## ordered RbNaCuSb<sub>0.5</sub>P<sub>0.5</sub> (space group Pm)
GGA-PBEsol results
ΔH<sub>f</sub>: -0.3 eV per atom

## CrMn<sub>2</sub>Co (space group P4/mmm), (110) facet, 8.1-Å-thick slab
r²SCAN results
remark: doubtful: it includes the strain energy of another functional's geometry
E<sub>surf</sub>: 2.5 J m-2

## α-Ti (space group P63/mmc)
BEEF-vdW results
electronic DOS in a window of about ±0.4 eV centered on the Fermi energy: 1.359 states/eV per atom

## VMo<sub>11</sub> (space group Immm), (001) facet, 6.6-Å-thick slab
r²SCAN results
electronic DOS in a window of about ±0.2 eV centered on the Fermi energy: 0.889 states/eV per atom

## Ru<sub>3</sub>CuAl<sub>6</sub> (space group Amm2), (010) facet, 8.7-Å-thick slab
r²SCAN results
E<sub>surf</sub>: 1.7 J m-2

## Ti<sub>2</sub>W<sub>2</sub>C<sub>3</sub> (space group C2/m), (001) facet, 5.1-Å-thick slab
HSE results
E<sub>vac</sub> − E<sub>F</sub>: 4.3 eV

## Ba2CdB2O6, (100) film, about 8 Å thick, with Sr for the outermost Ba
r²SCAN results
valence band maximum below the vacuum level: 4.9 eV

## BaBiBO<sub>4</sub> (space group C2/m)
HSE results
shortest interatomic distance: 1.371 angstrom

## trirutile Cr<sub>2</sub>WO<sub>6</sub>, (100) facet, 9.1-Å-thick slab
AM05 results
remark: not the ground state; doubtful: it includes the strain energy of another functional's geometry
E<sub>surf</sub>: 1.2 J m-2

## Fe<sub>4</sub>Pd<sub>2</sub>Pt<sub>3</sub> (space group Fmm2)
r²SCAN+rVV10 results
remark: doubtful: it includes the strain energy of another functional's geometry
ΔH<sub>f</sub>: -0.2 eV per atom

## ordered Ga<sub>0.5</sub>Al<sub>0.5</sub>P<sub>0.75</sub>Sb<sub>0.25</sub> (space group P3m1), point defect V<sub>Sb</sub><sup>0</sup>, supercell of 32 atoms
r²SCAN results
remark: doubtful: the moment doesn't fit the electron count, so bands are partly filled on this k-mesh
total spin magnetic moment of the cell: 0.556 μB
largest atomic spin magnetic moment: 0.059 μB

## NbNi<sub>2</sub> (space group I4/mmm), point defect V<sub>Nb</sub><sup>0</sup>, supercell of 27 atoms
HISS results
electronic DOS in a window of about ±0.4 eV centered on the Fermi energy: 0.488 states/eV per atom

## CrAlSe<sub>3</sub> (space group Cmc2<sub>1</sub>)
r²SCAN results
largest atomic spin magnetic moment: 3.056 μB

## YCu<sub>4</sub>P<sub>2</sub> (space group P4<sub>2</sub>/mnm)
PET-OMat-S (machine-learned potential) results
VRH shear modulus G: 59.15 GPa
polycrystalline Young's modulus (Hill): 152.9 GPa
C<sub>11</sub>: 192.6 GPa
C<sub>12</sub>: 97.10 GPa
C<sub>13</sub>: 76.80 GPa
C<sub>33</sub>: 216.4 GPa

## Zr<sub>2</sub>FePd (space group P4/mmm), (110) facet, 6.8-Å-thick slab
PBEsol+DMFT results
largest long-lived d-shell local moment in the paramagnetic state: 0.453 μB
largest instantaneous d-shell magnetic moment: 1.847 μB
QP mass enhancement: 1.241

## Ga<sub>2</sub>Al<sub>4</sub>N<sub>5</sub>As (space group Cm), point defect S<sub>N</sub> (site 2 of 5), 1 in every 10 substituted
HSE results
electronic DOS in a window of about ±0.4 eV centered on the Fermi energy: 0.108 states/eV per atom

## Pb<sub>4</sub>SnS<sub>5</sub> (space group I4/m), (100) facet, 18.6-Å-thick slab
GGA-PBEsol results
remark: doubtful: the cells may differ in a second way, such as a distortion that only some of them made, so their differences needn't come from the stated change
electron affinity (EA): 3.8 eV

## Sb<sub>2</sub>Ge<sub>2</sub>O<sub>7</sub> (space group C2/m)
SG4 results
volume per atom: 13 Å³/atom

## W<sub>7</sub>Co<sub>6</sub> (space group R-3m), (10-11) facet, 12.2-Å-thick slab
r²SCAN results
calculated E<sub>gap</sub>: 0.0 eV

## TiAu2Zn2 (space group Cmcm), (001) surface, 8.6 Å film
GGA-PBEsol results
E<sub>surf</sub>: 1.4 J m-2

## IrCu, (110)-cut slab, ~8 Å slab cut parallel to {110} of the tetragonal parent structure, with Ru occupying the outermost Cu sites
r²SCAN results
E<sub>vac</sub> − E<sub>F</sub>: 5.5 eV

## NaAgC<sub>2</sub> (space group P4/mmm)
RS-DDH results
calculated largest gap near E<sub>F</sub>: 2.545 eV
calculated energy of the lowest unoccupied state relative to the highest occupied state: 2.545 eV

## GdGa<sub>2</sub> (space group P6/mmm)
GGA-PBEsol results
electronic DOS in a window of about ±0.2 eV centered on the Fermi energy: 0.476 states/eV per atom
average v<sub>F</sub>: 5.160 10⁵ m/s
DOS spin polarization near E<sub>F</sub>: -18.83 %
largest atomic spin magnetic moment: 7.070 μB

## Y<sub>3</sub>Al<sub>2</sub> (space group P4/mbm)
mBEEF results
electronic DOS in a window of about ±0.4 eV centered on the Fermi energy: 0.970 states/eV per atom

## Rb<sub>4</sub>RhO<sub>5</sub> (space group I4), point defect F<sub>O</sub> (site 1 of 2), 1 in every 15 substituted
GGA-PBEsol results
remark: doubtful: the moment doesn't fit the electron count, so bands are partly filled on this k-mesh
total spin magnetic moment of the cell: 3.494 μB
largest atomic spin magnetic moment: 1.139 μB

## Sr3Co2O4Cl2, (101) film, about 8 Å thick, with Fe for the outermost Co
HSE results
valence band maximum below the vacuum level: 4.1 eV

## Na<sub>2</sub>AuSn<sub>3</sub> (space group P6<sub>3</sub>/mmc), point defect W<sub>Na</sub> (6-fold site), 1 in every 8 substituted
HSE results
remark: doubtful: the moment doesn't fit the electron count, so bands are partly filled on this k-mesh
calculated energy of the lowest unoccupied state relative to the highest occupied state: 0.000 eV
total spin magnetic moment of the cell: 2.25 μB
largest atomic spin magnetic moment: 1.914 μB

## Ir<sub>2</sub>RhGa<sub>6</sub> (space group P-3m1), point defect Si<sub>Ga</sub> (next to 4 Ir), 1 in every 24 substituted
HSE results
electronic DOS in a window of about ±0.4 eV centered on the Fermi energy: 0.358 states/eV per atom

## NiPSe3 (space group R-3), sheet, 1 layer
TM results
remark: not the ground state
valence band maximum below the vacuum level: 5.0 eV

## Mn<sub>5</sub>Si (space group P-62m), point defect Si<sub>Mn</sub><sup>0</sup> (next to 10 Mn and 2 Si), supercell size: 36 atoms, chemical potential limit: Mn-rich
GGA-PBEsol results
E<sub>form</sub>: 0.4 eV

## IrN<sub>2</sub> (space group P2<sub>1</sub>/c), point defect Be<sub>Ir</sub>, 1 in every 12 substituted
r²SCAN results
lattice parameter a: 4.838 angstrom
b: 4.865 angstrom
lattice parameter c: 4.867 angstrom
avg. dopant–NN distance (6 neighbors): 2.077 angstrom
volume change per atom: -0.934 %

## ordered Hf<sub>0.4</sub>Zr<sub>0.6</sub>S<sub>1.4</sub>Se<sub>0.6</sub>, point defect Ti<sub>Hf</sub> (next to 2 S and 4 Se) in a sheet, 1 in every 4 substituted
vdW-DF-C09 results
valence band maximum below the vacuum level: 6.1 eV